First-principles data

CoAl (cobalt monoaluminide) (space group #221), tensile axis [111], superimposed isotropic tension held at 2 GPa, remaining stresses relaxed, with the hydrostatically expanded crystal as the stress and strain reference by r2SCAN (remark: run without spin, though a magnetic state lies lower at the highest stress) → lateral strain normal to both the tensile axis and [11̄0] at 1% elongation -0.2 %, lateral strain normal to both the tensile axis and [11̄0] at 2.5% elongation -0.4 %, lateral strain normal to both the tensile axis and [11̄0] at 5% elongation -0.9 %, lateral strain normal to both the tensile axis and [11̄0] at 7.5% elongation -1.3 %, lateral strain normal to both the tensile axis and [11̄0] at 10% elongation -1.7 %, lateral strain normal to both the tensile axis and [11̄0] at 12.5% elongation -2.2 %